Q: What does DFT (PBEsol) give for Pb substituting for Mg in MgWPt2 (P4/mmm) (1 in 8)?
A: The electronic density of states near the Fermi level (within about 0.4 eV) is 0.516 states/eV per atom.

Task: estimate the r2SCAN meta-GGA result for a (110) slab of AuNb3 (P4/mmm) (11.9 Å film).
Answer: electronic density of states near the Fermi level (within about 0.2 eV) 0.869 states/eV per atom

Task: estimate the r2SCAN meta-GGA result for a (010) slab of In5As2Sb3 (Cm) (9.0 Å film).
Answer: IP 4.9 eV

Task: estimate the PET-OMat-S (machine-learned potential) result for a neutral Mn antisite on the Zr site (Mn_Zr) (site 1 of 2) in MnTiZr2S6 (R3) (30-atom cell, from the pure elements).
Answer: formation energy 2.5 eV

Q: What does r²SCAN+rVV10 give for a neutral B vacancy (site 1 of 2) in Ba2YB2O6Cl (P21/m) (48-atom cell, from the pure elements) (remark: doubtful: it includes the strain energy of another functional's geometry)?
A: The formation energy is 9.8 eV.

Q: What does HSE06 hybrid DFT give for a substitutional Cu impurity at the Rh site (Cu_Rh) in RhZrAs (Pnma) (12.5% Cu)?
A: The electronic density of states near the Fermi level (within about 0.4 eV) is 0.285 states/eV per atom.

Q: What does r2SCAN meta-GGA give for a substitutional Ge impurity at the Sn site (Ge_Sn) in SnAlCuSe4 (I-4) (1 in 5)?
A: The a is 5.605 angstrom, the cell parameter along the c axis is 11.07 angstrom, the mean dopant–neighbour distance over the 4 closest atoms is 2.401 angstrom and the relative change in mean atomic volume is -1.162 %.

Task: estimate the HSE06 hybrid DFT result for a neutral Te vacancy (next to 3 Cd and 1 Zn) in Cd2SnZn2Te5 (Cm) (30-atom cell).
Answer: average nearest-neighbor outward relaxation at the defect site 0.023 angstrom and largest host-atom relaxation distance 1.133 angstrom

Q: What does r2SCAN meta-GGA give for OsLi3O4 (C2/m) (remark: not the ground state)?
A: The closest atom–atom distance is 1.913 angstrom.

Task: estimate the PBEsol+SOC result for a (010) slab of Co2CuSrF8 (Cmmm) (7.2 Å film).
Answer: largest single-site spin moment (m_max) 2.774 μB and maximum absolute m_orb over all atomic sites 0.218 μB

Q: What does PET-OMAD-S (machine-learned potential) give for Cd5ZnS5Se (P2)?
A: The ΔE_f is -0.6 eV per atom.

Task: estimate the DFT (PBEsol) result for PdSc6Si2 (P-62m).
Answer: K_0 87 GPa

Q: What does r2SCAN meta-GGA give for a (100) slab of SnSi4C (Imm2) (7.1 Å film)?
A: The average nearest-neighbor distance ⟨d_NN⟩ is 2.145 angstrom, the extent of the slab's atomic coordinates along the surface normal is 6.045 angstrom and the closest atom–atom distance is 1.818 angstrom.

Q: What does DFT (PBEsol) give for a substitutional Zr impurity at the Ca site (Zr_Ca) in RhNbCa (P4/nmm) (1 in 8)?
A: The electronic density of states near the Fermi level (within about 0.4 eV) is 0.777 states/eV per atom.

Task: estimate the DFT-LDA result for a (111) slab of Ni6Sc2B (Fm-3m) (17.3 Å film).
Answer: WF 4.7 eV

Task: estimate the mBEEF result for Pt3Mo (I4/mmm).
Answer: electronic density of states near the Fermi level (within about 0.2 eV) 0.733 states/eV per atom and mean Fermi speed 4.461 10⁵ m/s

Task: estimate the MACE-MPA-0 (machine-learned potential) result for a (101) slab of Mo4Ta5Hf (P4/mmm) (12.6 Å film).
Answer: γ_surf 2.9 J/m2

Q: What does DFT (PBEsol) give for Ru substituting for In (6-fold site) in In3S4 (I41/amd) (1 in 12)?
A: The electronic density of states near the Fermi level (within about 0.4 eV) is 0.151 states/eV per atom.

Task: estimate the HLE16 result for a (100) slab of CdMg2Se2Te (Cmc21) (13.0 Å film).
Answer: conduction band minimum below the vacuum level 4.0 eV

Task: estimate the DFT (PBEsol) result for a neutral Rh vacancy (next to 1 Au and 6 La) in La6Rh2CoAu (R3) (30-atom cell, from the pure elements).
Answer: formation energy 1.5 eV

Q: What does r2SCAN meta-GGA give for the (100) surface of Hf2Zr2Nb3N7 (C2/m) (9.9 Å film)?
A: The average nearest-neighbor distance ⟨d_NN⟩ is 2.131 angstrom, the extent of the slab's atomic coordinates along the surface normal is 9.171 angstrom and the closest atom–atom distance is 2.078 angstrom.

Task: estimate the MACE-MPA-0 (machine-learned potential) result for the neutral Pt vacancy (V_Pt) in Pt2SrO6 (P-31m) (27-atom cell, from the pure elements).
Answer: formation energy 6.5 eV

Q: What does DFT-LDA give for Al3InCu2 (Fmm2)?
A: The electronic density of states near the Fermi level (within about 0.4 eV) is 0.347 states/eV per atom.

Q: What does DFT (PBEsol) give for Ti4Sc4SiGe3 (I4mm)?
A: The electronic density of states near the Fermi level (within about 0.4 eV) is 0.900 states/eV per atom and the ΔE_mix vs. P4/nmm ScTiSi and P4/nmm ScTiGe is -0.132 meV per atom.

Task: estimate the PBEsol+DMFT result for Ni3Te2Se4 (C2/m).
Answer: largest persistent d-electron local moment in the paramagnet 0.236 μB, largest instantaneous d-electron local moment 1.093 μB and mass enhancement factor 1.305

Q: What does HSE06 hybrid DFT give for Al2Ni2Sc (P4/nmm)?
A: The computed bandgap is 0.0 eV.

Q: What does DFT (PBEsol) give for a substitutional Nb impurity at the Ta site (Nb_Ta) in Ta2TiZrSi8 (C2) (1 in 6)?
A: The electronic density of states near the Fermi level (within about 0.4 eV) is 0.419 states/eV per atom.

Q: What does SG4 give for a substitutional Pt impurity at the Ag site (Pt_Ag) in Ag2Au4Pd5 (P-1) (1 in 6) (remark: doubtful: it includes the strain energy of another functional's geometry)?
A: The ΔE_sub is 0.3 eV.

Q: What does r2SCAN meta-GGA give for Rh6WMg (P4/mmm)?
A: The electronic density of states near the Fermi level (within about 0.4 eV) is 0.795 states/eV per atom.

Task: estimate the r²SCAN+D3(BJ)-ATM result for a (110) slab of MoHfO4 (I41/amd) (5.3 Å film).
Answer: conduction band minimum below the vacuum level 3.0 eV

Task: estimate the PBEsol+D3 result for a (010) slab of ZnMgSe2 (Pmc21) (14.2 Å film) (remark: doubtful: it includes the strain energy of another functional's geometry).
Answer: γ_surf 0.6 J/m2

Q: What does HLE17 give for a (10-11) slab of Ni6Fe (R-3) (4.1 Å film)?
A: The computed bandgap is 0.0 eV.